formula, symmetry, method, volume [Å³ per atom]
Ag2InAlSe4, P2221, r²SCAN+rVV10, 25.9